Calculated properties

ordered Sn0.25Ge0.75S2 (C2/m)
functional: r2SCAN+D3(BJ)
avg. NN distance at the Ge site (6 neighbors): 2.422 Å

Ca3Ge2O8Sr (Pm)
functional: HSE06
avg. NN distance at the Ge site (6 neighbors): 1.970 Å

Ge2Se6Te (C2/m)
functional: r2SCAN+rVV10
avg. NN distance at the Ge site (6 neighbors): 2.581 Å

GeK2Na2O4 (C2/m)
functional: r2SCAN
avg. NN distance at the Ge site (6 neighbors): 2.030 Å

AuGeNaSe2 (P2/c)
functional: r2SCAN
avg. NN distance at the Ge site (6 neighbors): 3.068 Å

ordered Ge0.5Sn0.5S (C2/m)
functional: r2SCAN
avg. NN distance at the Ge site (6 neighbors): 2.757 Å

Ge4S2SeTe (C2/m)
functional: r2SCAN
avg. NN distance at the Ge site (6 neighbors): 2.804 Å

VGe2I6 (C2/m)
functional: r2SCAN+rVV10
avg. NN distance at the Ge site (6 neighbors): 2.988 Å